rutile SnO2 (space group P42/mnm), Ca on Sn's site, charge +1, spin 3/2, about Cs symmetry, nucleus: Sn with 6 O at 1.98 to 2.13 Å, 2.13 Å from the atom with the most spin by PBEsol on HSE06 geometries (remark: the ground state is unsure; not a gapped ground state in this method) → Voronoi atomic spin population ρ -0.006 electrons
Ti interstitial in a-LaAlO<sub>3</sub>, q = +4, mean over supercells by r2SCAN (remark: not checked against measurements; a learned potential made the glass; a lower path may be missing) → diffusion barrier for 10 Å of travel starting at the global-minimum site 4.15 eV